PtF6(ads) → PtF5(ads) + F(ads) on Si-terminated PtSi(011), axes b < a < c, at an H precoverage of 2.5 nm⁻² (slab area 1.58 × 10⁻¹⁴ cm² per cell) was studied in harmonic transition-state theory on r2SCAN+rVV10//rev-vdW-DF2 (remark: the same calculation in rev-vdW-DF2 missed its lab check on clean surfaces' barriers; it may split as it lands; may be too fast, as any rise to the separated fragments isn't counted; further bonds break past the saddle), where its log10(k1/s⁻¹), forward step, T = 200 °C equals 12.0, its log10(k1/s⁻¹), forward step, T = 300 °C equals 12.2 and its log10(k1/s⁻¹), forward step, T = 400 °C equals 12.3. A Zn atom (neighbours O at 1.90, 2.03 and 2.06 Å; H at 1.70 Å; nearest metal Zn at 2.83 Å; 1.7 Å from the defect) at two interstitial H from a split H2 (charge 0; as one H on metal and a hydroxyl; the metals nearest to either H are Zn at 1.7 Å, In at 2.1 Å, In at 2.6 Å, In at 2.8 Å and In at 2.9 Å) in amorphous In-Zn oxide (In:Zn = 2:1) was studied in HSE06 ΔSCF on r2SCAN geometries (remark: not checked against measurements; a learned potential made the glass), where its Zn 2p core-level shift (CLS) from the mean Zn binding energy in the pristine film equals 0.12 eV. Within CCSD(T)//ωB97X-D3(BJ), the gas-phase ion-pair formation e⁻ + HfCp(OMe) → Hf(OMe)⁺ + Cp⁻ + e⁻ (remark: not checked against measurements; spin-contaminated) is found to have a 0 K thermochemical threshold energy of 8.62 eV. Mg substituting for Al at the Σ5 (310)[001] symmetric tilt grain boundary in L12 Al3Sc (boundary loaded with 1.89 solute atoms per nm²) was studied in DFT (r2SCAN), where its minimum Mg-Al internuclear distance equals 2.78 Å, its minimum Mg-Sc internuclear distance equals 2.99 Å and its normal expansion relative to the clean grain boundary equals 0.04 Å. W_Si at the 30° Shockley partial in Si (Fd-3m) (Burgers vector 1/6⟨112⟩, line along ⟨110⟩, glide plane (111), core structure: glide set, with its core atoms paired along the line, one defect per 15.4 Å of line) was studied in HSE06 on r2SCAN geometries (remark: not checked against measurements), where its most stable charge state at the dislocation core with the Fermi level at mid-gap equals 0.00 e, its thermodynamically stable defect charge state in bulk, midgap Fermi level equals 0.00 e, its (+1/0) transition level above the bulk valence band maximum for the defect at the dislocation core equals 0.50 eV, its (0/-1) transition level above the bulk valence band maximum for the defect at the dislocation core equals 0.84 eV and its 0/-1 charge-state transition energy in the bulk crystal, away from the dislocation, referenced to the bulk valence band edge equals 1.11 eV. An O atom (bonded to 2 Ga and 1 Zn at 1.85 to 2.06 Å) in a-Ga-Zn-O (cation ratio Ga:Zn = 5:1) (pristine, quenched model 5) was studied in DFT (r2SCAN) (remark: such values missed their lab check; a learned potential made the glass), where its ¹⁷O quadrupole coupling C_Q (eQV_zz/h) equals 5.97 MHz and its EFG asymmetry parameter η equals 0.48. One impact of a neutral 5 eV Cl atom on reconstructed bare β-Si3N4(0001) (along the normal, targeting a point 0.1 Å from the highest Si, on a line 0.10 Å from Si 0.6 Å below the top and 1.66 Å from N at the top, slab at 0 K) was studied in PBEsol on r2SCAN geometries (remark: not checked against measurements; one trajectory, not a mean), where its net reaction energy of the Cl impact, relaxed slab with Cl and all ejecta at rest, against the untouched slab and free projectile equals -1.59 eV. Within r2SCAN on r2SCAN+rVV10 geometries, an unsupported 5-cation-layer Hf0.5Zr0.5O2 (101) slab cleaved from the tetragonal P42/nmc phase (indexed using lattice parameters 3.6, 3.6 and 5.2 Å, alternating planes of hafnium and zirconium, uptake of 4 HF per 45 Å² cell on each face) (remark: not checked against measurements; the bare film is only metastable; it may have no barrier to the lower form; only metastable) is found to have an average adsorption energy E_ads per HF molecule, referenced to the clean slab (negative if favourable) of -1.625 eV.